Q: What does ωB97X-D3(BJ) give for gaseous HfFCl3⁻ (doublet, anion of: trichlorofluorohafnium)?
A: The Hirshfeld spin population on each Cl atom is 0.04.

Q: What does ωB97X-D3(BJ) give for gaseous P(iPr)Cl2⁻ (doublet, anion of: dichloro(isopropyl)phosphine)?
A: The Hirshfeld spin population on each Cl atom is 0.09.

Q: What does ωB97X-D3(BJ) give for gaseous W(CF3)Cl5⁺ (doublet, cation of: pentachloro(trifluoromethyl)tungsten)?
A: The Hirshfeld spin population on each Cl atom is 0.03.